DFT results

## w-aluminium nitride, vacancy–Mg defect pair (Va_Al–Mg_Al), charge -1, spin 3/2, about Cs symmetry, nucleus: Al with 4 N at 1.87 to 1.89 Å, 3.74 Å from the atom with the most spin, mean of 2 alike
DFT-HSE06 results
remark: the isotropic part lacks core polarization
smallest-magnitude principal value of the ²⁷Al hyperfine tensor: -8.14 MHz
principal ²⁷Al hyperfine coupling of second-largest magnitude: -9.14 MHz
largest-magnitude principal value of the ²⁷Al hyperfine tensor: -9.30 MHz